Crystal, Case, Theory, Remark, Quadrupole coupling C_Q of ¹⁷O [MHz]
amorphous InGaZnO4 of low density (5.24 g/cm³), "O atom (bonded to 2 In and 1 Ga at 1.83 to 2.13 Å), defect-free, quenched sample 4", LAK on r2SCAN geometries, such values missed their lab check; a learned potential made the glass, 4.63